First-principles data

Formula & Symmetry & Method & Result \\
\hline
GaGe3Cl7 & C2/m, no. 12 & r²SCAN+rVV10 & VB1–VB2 splitting 0.30 eV \\
RhPdGa2 & C2/m, no. 12 & r2SCAN meta-GGA & elastic stiffness constant C11 255 GPa; elastic stiffness constant C12 137 GPa; elastic stiffness constant C13 125 GPa; elastic stiffness constant C22 225 GPa; elastic stiffness constant C23 160 GPa; elastic stiffness constant C33 272 GPa \\
Sc6SiS4 & Cmcm, no. 63 & r2SCAN meta-GGA & Sc-3d N(E_F) per eV per Sc atom 0.86; Si-3p N(E_F) per eV per Si atom 0.11; S-3p N(E_F) per eV per S atom 0.052 \\
RbTbGeBr6 & P312 & r²SCAN+rVV10 & formation energy per atom -1.58 eV/atom \\